Calculated properties

r2SCAN predicts that HfSc3Ta4Ga4 (I4mm) (-4.5% uniaxial strain along [100], other dimensions held) has an electronic DOS in a window of about ±0.4 eV centered on the Fermi energy of 0.666 states/eV per atom, an E_strained − E_unstrained of 36.87 meV per atom and a longitudinal stress in uniaxial tension (+) or compression (−) of -14.14 GPa.
r2SCAN+SOC gives LaNb2Ru3 (P4/mmm) an electronic DOS in a window of about ±0.4 eV centered on the Fermi energy of 0.601 states/eV per atom.
r2SCAN predicts that Y3AlO (Pm-3m) has an electronic DOS in a window of about ±0.4 eV centered on the Fermi energy of 0.584 states/eV per atom.
r2SCAN predicts that Rh3AgGa2 (P4/mmm) has an electronic DOS in a window of about ±0.4 eV centered on the Fermi energy of 0.443 states/eV per atom and a highest Gamma-point phonon wavenumber of the calculated cell of 254.8 cm^-1.
MS2 predicts that CuNi2Sn (P4/mmm) has an electronic DOS in a window of about ±0.4 eV centered on the Fermi energy of 0.492 states/eV per atom.
LDA gives Nb2WMo (P4/mmm) an electronic DOS in a window of about ±0.4 eV centered on the Fermi energy of 0.687 states/eV per atom.
PBEsol predicts that RhAl5 (I4/mcm) has an electronic DOS in a window of about ±0.4 eV centered on the Fermi energy of 0.338 states/eV per atom.
LDA predicts that Cs2ZnF5 (P4/mmm) has an electronic DOS in a window of about ±0.4 eV centered on the Fermi energy of 0.528 states/eV per atom.
HSE06 gives Ti2Nb2VFe (C2/m) an electronic DOS in a window of about ±0.4 eV centered on the Fermi energy of 0.548 states/eV per atom, a highest Gamma-point phonon wavenumber of the calculated cell of 368.2 cm^-1 and a ΔH_mix relative to Ti2V3Fe (R-3m) and Ti2Nb3Fe (R-3m) of 30.03 meV per atom.
HSE06 predicts that Ga6N2P3As (P3m1) has an electronic DOS in a window of about ±0.4 eV centered on the Fermi energy of 0.034 states/eV per atom.
LDA predicts that Sr2YScPt4Zn2 (C222) has an electronic DOS in a window of about ±0.4 eV centered on the Fermi energy of 0.517 states/eV per atom.
vdW-DF-C09 predicts that ScS (P63/mmc) has an electronic DOS in a window of about ±0.4 eV centered on the Fermi energy of 0.614 states/eV per atom.
PBEsol gives Ti2CoPtNi2Zn2 (C222) an electronic DOS in a window of about ±0.4 eV centered on the Fermi energy of 0.497 states/eV per atom, a Voigt–Reuss–Hill shear modulus of 76.24 GPa, a Young's modulus (Voigt–Reuss–Hill average) of 202.3 GPa, a highest Gamma-point phonon wavenumber of the calculated cell of 314.8 cm^-1, a ΔH_mix relative to TiPtNiZn (I-4m2) and TiCoNiZn (I-4m2) of 13.19 meV per atom and a Voigt-Reuss-Hill Poisson ratio ν_VRH of 0.327.
HSE06 gives Pt4Pd4MgCd (C2/m) an electronic DOS in a window of about ±0.4 eV centered on the Fermi energy of 0.596 states/eV per atom and a highest Gamma-point phonon wavenumber of the calculated cell of 301.3 cm^-1.
LDA gives V4Se3S5 (Cm) an electronic DOS in a window of about ±0.4 eV centered on the Fermi energy of 0.605 states/eV per atom and a maximum spin magnetic moment on a single atom of 0.000 Bohr magnetons.
LDA gives Al2B5N6P (R3m) an electronic DOS in a window of about ±0.4 eV centered on the Fermi energy of 0.037 states/eV per atom.
r2SCAN+SOC gives In2Al5As6Bi (R3m) an electronic DOS in a window of about ±0.4 eV centered on the Fermi energy of 0.102 states/eV per atom.
PBEsol gives La3Y3Bi3Te2Se (Cm) (at 2 GPa) an electronic DOS in a window of about ±0.4 eV centered on the Fermi energy of 0.459 states/eV per atom.
r2SCAN predicts that MgMnSi (P4/nmm) has an electronic DOS in a window of about ±0.4 eV centered on the Fermi energy of 0.499 states/eV per atom, a spin polarisation in the vicinity of the Fermi level of -20.20 % and a maximum spin magnetic moment on a single atom of 2.551 Bohr magnetons.
HSEsol predicts that LaLuAg2Cu2Zn6 (Imm2) (+1.6% biaxial strain in the (010) plane) has an electronic DOS in a window of about ±0.4 eV centered on the Fermi energy of 0.406 states/eV per atom, an E_strained − E_unstrained of 4.178 meV per atom and a mean biaxial stress (tension positive) of 2.247 GPa.
PBEsol gives Ca3W2As6 (I4/mmm) an electronic DOS in a window of about ±0.4 eV centered on the Fermi energy of 0.534 states/eV per atom.
PBEsol predicts that ZrTi2ZnIn2 (I4/mmm) has an electronic DOS in a window of about ±0.4 eV centered on the Fermi energy of 0.871 states/eV per atom, a Voigt–Reuss–Hill shear modulus of 53.99 GPa, a Young's modulus (Voigt–Reuss–Hill average) of 139.3 GPa, a highest Gamma-point phonon wavenumber of the calculated cell of 255.3 cm^-1, a ΔH_mix relative to Zr3ZnIn2 (P4/mmm) and Ti3ZnIn2 (P4/mmm) of 8.754 meV per atom and a Voigt-Reuss-Hill Poisson ratio ν_VRH of 0.290.
PBEsol predicts that TaNb5N6 (P-6m2) has an electronic DOS in a window of about ±0.4 eV centered on the Fermi energy of 0.216 states/eV per atom, a Voigt–Reuss–Hill shear modulus of 217.3 GPa, a Young's modulus (Voigt–Reuss–Hill average) of 539.1 GPa, a C11 of 634.9 GPa, a C12 of 222.8 GPa and a C13 of 181.2 GPa.
PBEsol gives Ti4Si3C (Pm-3m) an electronic DOS in a window of about ±0.4 eV centered on the Fermi energy of 0.322 states/eV per atom, a Voigt–Reuss–Hill shear modulus of 49.08 GPa, a Young's modulus (Voigt–Reuss–Hill average) of 131.9 GPa, a highest Gamma-point phonon wavenumber of the calculated cell of 472.9 cm^-1, a Voigt-Reuss-Hill Poisson ratio ν_VRH of 0.343 and a speed of sound (longitudinal, polycrystalline) of 7.065 km/s.